First-principles data

HISS predicts that cubic ordered Zr$_{0.5}$Ti$_{0.5}$W$_{2}$ (F$\bar{4}$3m, cubic) has a DOS within ~0.2 eV of E$_{F}$ of 0.259 states/eV per atom. PET-OMAD-S (machine-learned potential) predicts that MgAu2Sn (P4/mmm) (remark: without LO-TO splitting) has an ω$_{max}$(Γ) of 206 cm^-1. MS-PBEl predicts that orthorhombic Pb$_{3}$HgSn$_{2}$Te$_{6}$ (Amm2, orthorhombic) has a V/N of 32.5 A^3/atom. LDA predicts that B2 ruthenium aluminide has a DOS within ~0.4 eV of E$_{F}$ of 0.769 states/eV per atom. r²SCAN+SOC gives cubic K$_{4}$AuCl$_{3}$ (Pm$\bar{3}$m, cubic) a V/N of 32.7 A^3/atom. MACE-MPA-0 (machine-learned potential) predicts that hexagonal ZnP$_{2}$ (zinc diphosphide) (P6$_{3}$/mmc, hexagonal) has a frequency of the lowest Γ-point optical mode (negative values denote imaginary frequencies) of 43.53 cm^-1. PBEsol predicts that rhombohedral ordered Mg$_{0.5}$Hg$_{0.5}$S (R$\bar{3}$m, rhombohedral) has a hole effective mass (harmonic mean over directions) of 0.952 m0, a single-crystal elastic constant C11 of 54.13 GPa, a single-crystal elastic constant C12 of 26.66 GPa, a single-crystal elastic constant C13 of 33.02 GPa and a single-crystal elastic constant C33 of 196.0 GPa. r²SCAN+D3(BJ) gives tetragonal HfZr$_{2}$Cu (P4/mmm, tetragonal) a DOS within ~0.2 eV of E$_{F}$ of 0.735 states/eV per atom and a mean Fermi speed of 2.929 10⁵ m/s. LDA predicts that CsRbCdZrO4 (I-4) has a bulk modulus B of 44 GPa. PBEsol predicts that hexagonal TaAu$_{2}$ (P6$_{3}$/mmc, hexagonal) has a DOS within ~0.2 eV of E$_{F}$ of 0.627 states/eV per atom, a Hill-averaged shear modulus G$_{H}$ of 49.69 GPa, an aggregate Young's modulus Y (VRH) of 138.1 GPa, a single-crystal elastic constant C11 of 302.2 GPa, a single-crystal elastic constant C12 of 208.4 GPa and a single-crystal elastic constant C13 of 131.8 GPa. rev-vdW-DF2 predicts that rhombohedral MgAl$_{2}$Te$_{4}$ (R$\bar{3}$m, rhombohedral) has an enthalpy of formation of -0.54 eV/atom. GW (G0W0 from HSE06) gives AlGa4PAs4 (R3m) (at 2 GPa) a theoretical minimum direct band gap of 2.183 eV. PBEsol predicts that TiZn5Sb (P4/mmm) (remark: without LO-TO splitting) has an ω$_{max}$(Γ) of 257 cm^-1. GLLB-SC gives orthorhombic Rb$_{2}$PtSe$_{2}$ (Immm, orthorhombic) ((100) in-plane biaxial strain of +1.2%) a theoretical band gap of 2.07 eV. PBEsol predicts that Ba2MgCd3Sb4 (C222) has an enthalpy of formation of -0.58 eV/atom. r²SCAN gives ZrAuZn2 (Fm-3m) (on the lattice of TiAuZn2) an electron-phonon coupling strength λ of 0.687 and an electronic mean free path ℓ at 300 K of 4.819 nm.